First-principles data

With r²SCAN+SOC, we obtain for Fr2ZnCdI6 [P-3m1] a formation energy of -1.2 eV per atom.

With PET-OMAD-S (machine-learned potential), we obtain for tetragonal InZn2HfLi2 [I4/mmm, No. 139] a formation energy of -0.2 eV per atom.

With DFT (PBEsol), we obtain for ZnCdSi2Ge2O10 [C2] a formation energy of -1.9 eV per atom.

With PET-OMAD-S (machine-learned potential), we obtain for monoclinic Pb3Se4 [C2/m, No. 12] a formation energy of -0.3 eV per atom.

With vdW-DF2, we obtain for SrTa2O6 [C2/m] a formation energy of -3.4 eV per atom.

Calculations on rhombohedral TiSi3C4 [R3m, No. 160] with r²SCAN+rVV10 (remark: doubtful: it includes the strain energy of another functional's geometry) yield a formation energy of -0.3 eV per atom.

Calculations on CuAu-type copper indium diselenide with WC (remark: doubtful: it includes the strain energy of another functional's geometry) yield a formation energy of -0.4 eV per atom. Experiment gives CuInSe2 (I-42d) a formation enthalpy of -200 kJ/mol.

With r²SCAN+D3(BJ)-ATM, we obtain for monoclinic YLa2F3Br6 [C2/m, No. 12] a formation energy of -3.1 eV per atom.